DFT results

Cr3Si [Pm-3n] was studied in MACE-MPA-0 (machine-learned potential), where its highest phonon frequency at q = 0 for the cell used in the calculation equals 350.6 cm-1.
triclinic NaAgHgGeSSe3 [P1] was studied in r2SCAN, where its highest phonon frequency at q = 0 for the cell used in the calculation equals 363.8 cm-1.
Within PET-OMAD-S+D3(BJ) (machine-learned potential), monoclinic Sb2Se2S [C2/m] is found to have a highest phonon frequency at q = 0 for the cell used in the calculation of 220.3 cm-1.
rhombohedral V3FeO6 [R3] was studied in PET-OMat-S (machine-learned potential) (remark: doubtful: the result may have an error that comes from the set-up or the analysis), where its highest phonon frequency at q = 0 for the cell used in the calculation equals 803.2 cm-1.